Computed values

Calculations on Mg4Cr2Ag3 (space group C2/m) with PBE yield a lattice constant a of 9.797 angstrom, a cell length b of 5.589 angstrom, a cell length c of 12.95 angstrom and an interaxial angle β in the conventional cell of 102.4 deg.